DFT results

* triclinic In₄S₂TeSe₃ (space group P1): DFT-LDA (remark: doubtful: it includes the strain energy of another functional's geometry) energy relative to the composition-weighted average of In₂STe₂ and In₂SSe₂ in their Imm2 forms 4.597 meV/atom